DFT results

Crystal & Functional & Remark & Result \\
\hline
face-centered cubic Pt(110)/hexagonal Hf5Ge3(0001) interface, lattice match 2 & r²SCAN+rVV10 & - & work of separation 6.61 J/m²; shortest distance across 2.41 Å; contact potential 2.17 eV \\
I4mm Pb2ZrTiO6(110) [perovskite (100)] on Fm-3m LaN(100) & r²SCAN+rVV10 & - & work of separation 1.80 J/m²; shortest distance across 1.83 Å; interface dipole 1.08 eV \\
P-3m1 La2O3(01-11) on P63/mmc MoTe2(0001), fit 2 & r²SCAN+rVV10 & - & work of separation 0.369 J/m²; shortest distance across 3.09 Å; interface dipole -0.349 eV \\
P63/mmc Cd(0001) on R3m GeTe(11-20) & r²SCAN+rVV10 & this method failed a lab check: work of separation & work of separation 0.606 J/m² \\
face-centered cubic Pt(110)/cubic TmAu(110) interface, lattice match 4 & r²SCAN+rVV10 & - & work of separation 4.61 J/m²; shortest distance across 2.64 Å; contact potential 1.84 eV \\
orthorhombic Bi2TeO6(010)/cubic Ar(100) interface & r²SCAN+rVV10 & - & work of separation 0.157 J/m²; shortest distance across 3.35 Å; interface dipole 0.337 eV \\
body-centered cubic Mo(110)/rhombohedral Bi2Se3(0001) interface & r²SCAN+rVV10 & this method failed a lab check: work of separation & work of separation 2.25 J/m² \\
bilayer of TaFe2Te3 & r²SCAN+rVV10 & this method failed a lab check: work of separation & work of separation 0.338 J/m² \\